1. methylated silica glass (SiCOH) with equal numbers of methyl groups and Si atoms (simulation cell Si22C22O33H66), reaction Si-O + H2O → Si-OH + H-O of one molecule with one Si-O bond, at one 1.65 Å bond picked for a low transition state and for a low product, with the attacked Si bonded to 3 O and 1 C, and the leaving O to 2 Si at an angle of 128° to the bond: r2SCAN on r2SCAN+rVV10 geometries (remark: barely checked against measurements; the glass is a bond-switching model; probably about 0.2 eV too low, to judge by coupled cluster on molecules) reaction barrier measured from the free molecule and the empty glass 1.17 eV, activation energy relative to the molecule's lowest-energy state next to the bond 1.45 eV
2. polar orthorhombic (Pca21) Hf0.5Zr0.5O2 with Ba on 6.25% of the cation sites and compensating vacancies on 3.12% of the O sites, (111) film at -2% biaxial strain, one quasi-random Hf15Zr15Ba2O62 cell: r2SCAN+rVV10 (remark: not checked against measurements) a-axis length 5.257 Å, lattice constant b 4.997 Å, lattice parameter c 5.084 Å
3. Cu2O(100) with 5.6 bridging OH per 100 Å² (model for the native oxide on copper), reaction O-H* + Hf(NO3)4 → O-Hf(NO3)3* + HNO3, 1.43 nm² cell, gas at 10 Pa: transition-state theory on r2SCAN+rVV10 (remark: not checked against measurements) Arrhenius-form activation energy for release of the gaseous product from the surface at 250 °C 0.59 eV, log10 of the frequency factor for desorption of the gaseous product in s⁻¹ at 250 °C 18.2, log10 of the rate coefficient for desorption of the gaseous product in s⁻¹ at 250 °C 12.5
4. clean AlN (10-10), reaction H2O(g) → OH* + H* (dissociative adsorption; OH goes to the Al atom and H to the N atom) at two bonded surface atoms (bare Al and bare N), 1.23 nm² cell: r2SCAN+rVV10 (remark: not checked against measurements) reaction energy from separated reactants to product -3.19 eV
5. α-cristobalite SiO2(101) with 2.4 OSiMe3 and 2.4 OH per nm², C atom (in a molecule with no bond to the surface; bonded to H and 2 C; one of 3 alike) of intact adsorbed pyridine, coverage 0.61 per nm²: PBEsol ΔSCF on r2SCAN+rVV10 geometries (remark: its lab check passed, but had no case like this; one of several forms of this termination) C 1s core-level binding energy (CLBE, from the surface's pre-adsorption vacuum level, aligned to one measured peak) 290.53 eV
6. clean (0001)-oriented β-Si3N4 surface, etch step *NH + HCl(g) → Cl (on 1 Si) + *NH-H (HCl splitting its H-Cl bond; once the site has reacted with 1 HCl), 1.50 nm² cell: r2SCAN+rVV10 (remark: the surface is metastable, as it has a lower form) pre-reaction highest occupied energy level of the slab with respect to vacuum -6.16 eV, vacuum-aligned LUMO level of the starting slab -3.36 eV, Δμz per cell (surface with adsorbed products − initial surface, z pointing out of the surface) -0.04 e Å
7. Ir(111), with a quarter layer of O in fcc hollows (2×2), surface Ir atom (bonded to 9 Ir, and to Se of the adsorbate; 1.2 Å below the adsorbate-free surface's top heavy atom) beside intact adsorbed H2Se, coverage 0.98 per nm²: r2SCAN+rVV10 length of the shortest iridium–iridium bond 2.73 Å, largest bonded Ir–Ir distance 2.74 Å, Ir–Se bond length to the adsorbate 2.46 Å
8. orthorhombic NbRuB [Pmma, orthorhombic], r2SCAN structure, axes b < c < a: r2SCAN + Boltzmann transport with a constant mean free path (remark: this method missed its lab check; so anisotropic that a polycrystal's value can lie far from the mean) 295 K Hall concentration (unsigned, from the mean Hall coefficient) 1.32 ×10²² cm⁻³, Hall mobility per nm of mean free path at 295 K 3.13 cm2/V·s
9. gas-phase reaction In(OEt) → In + OEt: CCSD(T)//PBE0-D3(BJ) (remark: not checked against measurements; spin-orbit coupling is treated only roughly) bond dissociation enthalpy (BDE) at 298 K 337.3 kJ/mol
10. amorphous mixed oxide of indium, gallium and zinc in the atomic proportions 3:2:1, O atom (bonded to 2 In and 1 Zn; 2.62 Å from the defect) at interstitial H (charge -1; as H on metal; nearest metals In at 1.9 Å, In at 1.9 Å, Zn at 2.7 Å, In at 3.2 Å and In at 3.3 Å): HSE06 on r2SCAN geometries (remark: such values missed their lab check; a learned potential made the glass; usually not the lowest form at this charge) ¹⁷O NMR quadrupolar coupling parameter C_Q 3.49 MHz
11. gaseous SiOI2, name: diiodooxosilicon: ωB97M-V//ωB97X-D3(BJ) (remark: not checked against measurements) vertical first electron affinity 0.85 eV, EA_adiab 2.17 eV, E(neutral) − E(anion) at the anion's equilibrium geometry 3.10 eV
12. amorphous Al2O3 with 7.2 OH per nm², reaction O-[C3H9Si]* + GaMe3 → O-GaMe2* + [C3H9Si]Me (GaMe3 = trimethylgallium) at a full inhibitor layer of (dimethylamino)trimethylsilane (bound by SiMe3(NMe2) + H* → SiC3H9* + C2H7N; 2.7 per nm²), less one molecule per cell,, 1.11 nm² cell: r2SCAN+rVV10 (remark: an unconfirmed saddle; one patch of a glass that a learned potential made; the slab has a lower form) atoms-in-molecules (AIM) charge of the reacting O atom at the transition state -1.61 e, atoms-in-molecules (AIM) charge of the reacting Si atom at the transition state 2.94 e, atoms-in-molecules (AIM) charge of the reacting Ga atom at the transition state 1.48 e, atoms-in-molecules (AIM) charge of the reacting C atom at the transition state -0.62 e
13. gas-phase MoO2F2···AlH3 adduct formed prior to ligand exchange to MoH(O)2F and AlH2F, singlet: ωB97X-D3(BJ) interatomic distance R(Mo-F) for the bond cleaved during the reaction 1.85 Å, MBO of the Mo–F bond that breaks in the reaction 0.85, interatomic distance R(Al-H) for the bond cleaved during the reaction 1.81 Å, MBO of the Al–H bond that breaks in the reaction 0.33, d(Mo–H) for the bond formed by the reaction 1.83 Å, MBO of the Mo–H bond that forms in the reaction 0.61
14. wurtzite CoO(0001) with 5.7 bridging OH per nm² (a model of cobalt's native oxide), reaction MoCl5 → MoCl5* (between the inhibitors) at a full inhibitor layer of aniline (bound by aniline + OH* → C6H6N* + H2O; 3.6 per nm²), 1.40 nm² cell, gas at 10 Pa: transition-state theory on rev-vdW-DF2//r2SCAN+rVV10 (remark: not checked against measurements; from a constrained structure, not a true saddle; its electronic state is in doubt; the adsorbed precursor is ionized, so this holds only at about one per cell; the product can fall back, so it assumes a further step that takes 1 s; the top may be a constrained point on the way into the layer; this method nearly closes the oxide's gap; with estimated vibrations) log10 of the site-normalized net reaction rate in s⁻¹ at 250 °C, with competing channels neglected 4.1, log10 of the site-normalized net reaction rate in s⁻¹ at 400 °C, with competing channels neglected 3.9, log10 of the site-normalized net reaction rate in s⁻¹ at 550 °C, with competing channels neglected 1.2
15. amorphous In-Zn-O with In:Zn = 5:1, O atom (bonded to 4 In at 2.15 to 2.34 Å), defect-free, quenched sample 2: LAK on r2SCAN geometries (remark: such values missed their lab check; a learned potential made the glass) ¹⁷O NMR quadrupolar coupling parameter C_Q 3.06 MHz
16. one additional Cu atom in a low-density amorphous SiO2 network, charge 0, mean over cells' lowest sites: r2SCAN (remark: this method missed its lab check; the glass is a bond-switching model) d_min(Cu–X), X = any neighbouring atom 1.93 Å
17. the reaction CF2* → CF* + F* on Rh(111): r2SCAN+rVV10//rev-vdW-DF2 (remark: the same calculation in rev-vdW-DF2 missed its lab check; the slab's lower magnetic state isn't used) activation barrier relative to the adsorbed reactant 0.38 eV
18. amorphous In-Ga oxide (In:Ga = 1:1), O atom (bonded to 2 In and 1 Ga; 2.65 Å from the defect) at an O vacancy holding one H (charge -1; as H on metal; the missing O was bonded to 3 In and 1 Ga; nearest metals In at 2.0 Å, Ga at 2.1 Å, In at 2.2 Å, In at 2.4 Å and Ga at 3.2 Å): r2SCAN (remark: not checked against measurements; a learned potential made the glass; it may ionize in a larger cell; metals trap two of the electrons, and in HSE06 such forms are almost never as stable as charge +1; without the cell's charged background, about 0.2 eV higher per unit of positive charge; with the core hole its sign may differ) O 1s BE shift (initial state only) vs. mean O BE of the defect-free film -0.23 eV, change in the atom's initial-state O 1s binding energy on introducing the defect -0.05 eV
19. atomic H adsorbed on GaN(10-10), with one NH2 on each top Ga and one H on each top N, coverage 1.01 per nm²: r2SCAN+rVV10 (remark: a self-trapped state could be lower; the gap nearly closes, so it's sensitive to the cell and method) E_ads,nl (nonlocal dispersion part of the adsorption energy) -0.07 eV, ΔZPE_ads 0.34 eV, harmonic wavenumber of the highest-frequency adsorbate mode 3230 cm^-1
20. one Na atom on free-standing monolayer h-BN with a four-atom hole (one N and its three neighbours) whose 6 rim atoms are replaced by O: HSE06+rVV10 on r2SCAN+rVV10 geometries (remark: the same calculation in r2SCAN+rVV10 missed its lab check) adsorption energy at the most stable site, relative to the isolated atom (positive = bound) 0.81 eV, energy of the most strongly bound site measured from the adatom state on the pristine sheet -0.68 eV
21. cubic W [Im-3m, cubic], glide on (110) with slip vector 1/2[1-11]: LDA on r2SCAN geometries (remark: not checked against measurements) unstable SFE with out-of-plane relaxation only 1814 mJ/m²
22. gaseous ZrCpBr2⁻, triplet, anion of: dibromo(cyclopentadienyl)zirconium: ωB97X-D3(BJ) (remark: a ground state's spin is unsure) zero-point energy 2.305 eV
23. wurtzite AlN co-doped with Ca (12.5% of cation sites) and Ge (12.5% of cation sites), stress-free, one quasi-random Al36Ca6Ge6N48 cell: r2SCAN √(C33^D/ρ) 9.63 km/s
24. crystalline HfF4 [C2/c], etch reaction HfF4(s) + H(Me2amd)(g) → HfF3(Me2amd)(g) + HF(g) (Me2amd = N,N'-dimethylacetamidinate): rev-vdW-DF2//r2SCAN+rVV10 (remark: only r2SCAN+rVV10 has a lab check's verdict) net reaction energy per atom removed 2.22 eV
25. amorphous mixed oxide of indium, gallium and zinc in the atomic proportions 3:1:1, O atom (bonded to 3 In and 1 Ga at 2.05 to 2.55 Å), defect-free, quenched sample 2: r2SCAN (remark: such values missed their lab check; a learned potential made the glass) ¹⁷O NMR quadrupolar coupling parameter C_Q -1.43 MHz, EFG asymmetry parameter η 0.40
26. elementary step Al(N(CH3)2)3* + TiF4* → Al(N(CH3)2)3F* + TiF3* over Al3Ti(110) with Al termination: rev-vdW-DF2 (remark: this method missed its lab check; only an estimate, as no saddle converged) activation energy Ea (reference: reactants adsorbed separately) 1.37 eV
27. substitutional F at the Ni site 0.2 Å below the Al/Ni-terminated NiAl(110) surface, F relaxes off the site: RPBE on rescaled rev-vdW-DF2 geometries (remark: the same calculation in rev-vdW-DF2 missed its lab check on pure metals) ΔE_sub for μ(F) = E(HF gas) − ½ E(H2 gas) and μ(Ni) = E(FM solid Ni) -0.18 eV, energy change on moving the impurity to this site from an equivalent site 4.2 Å below the surface -2.26 eV
28. a-InGaZnO4, Ga atom (bonded to 5 O; 2.91 Å from the defect) at an O vacancy holding two H (charge +2; as one H on metal and a hydroxyl; the missing O was bonded to 2 In and 1 Zn; nearest metals In at 2.0 Å, In at 2.3 Å, Zn at 2.7 Å, Ga at 3.4 Å and Ga at 3.6 Å): LAK on r2SCAN geometries (remark: such values missed their lab check; a learned potential made the glass; the structure isn't a minimum in HSE06) ⁷¹Ga quadrupole coupling C_Q (eQV_zz/h) 7.6 MHz
29. bond-breaking step that turns adsorbed Hf(NH)Cl into adsorbed Hf(NH) plus chlorine adatom on Hf/N-terminated HfN(100): r2SCAN+rVV10//rev-vdW-DF2 (remark: the same calculation in rev-vdW-DF2 missed its lab check; the program warned about an electronic state) activation barrier relative to the adsorbed reactant 1.06 eV
30. the reaction Al(N(CH3)2)2Cl* → Al(N(CH3)2)2* + Cl* on Al/Rh-terminated RhAl(110): harmonic transition-state theory on RPBE//rev-vdW-DF2 log10(kf/s⁻¹) at 200 °C 9.9, log10(kf/s⁻¹) at 300 °C 10.6, log10(kf/s⁻¹) at 400 °C 11.1, log10 of the reverse reaction rate per site in s⁻¹ at unit coverages and 300 °C 11.9, log10 γ at 300 °C, γ = reaction probability per gas-surface collision -0.3
31. Ru (0001), bare, bis(ethylcyclopentadienyl)ruthenium adsorbed on a full inhibitor layer of C6H6 (bound by C6H6 → C6H6*; 2.5 per nm²), 1.57 nm² cell: transition-state theory on r2SCAN+rVV10 (remark: not checked against measurements; with estimated vibrations) Ea(molecular desorption, 250 °C) in the Arrhenius rate law 0.70 eV, log10 of the pre-exponential factor for molecular desorption in s⁻¹ at 250 °C 18.2, 150 °C rate constant for desorption as the intact molecule, as log10(k/s⁻¹) 9.9, 250 °C rate constant for desorption as the intact molecule, as log10(k/s⁻¹) 11.5, 350 °C rate constant for desorption as the intact molecule, as log10(k/s⁻¹) 12.6
32. Cl transfer from TiCpCl3* to Al(CH3)2Cl* giving TiCpCl2* and Al(CH3)2Cl2* on Al-terminated γ-TiAl(110): optB88-vdW//rev-vdW-DF2 (remark: this method puts whole depositions too far uphill) ΔrE for separately adsorbed species -0.85 eV